DFT results

bare aluminum (111) substrate, band of the skeletal bend at CH bonded to two C and Ru (mixed with the antisymmetric Ru-C stretch of CH bonded to two C and Ru; the lower in wavenumber of 2 such; 2 modes per cell) at the reacting site after the step RuCp2 → Ru(C5H5)* + C5H5*, simulation cell of 1.1 nm² by rev-vdW-DF2 (remark: not checked against measurements; the product may have lower forms) => surface-normal component of the infrared intensity per cell 0.0 km/mol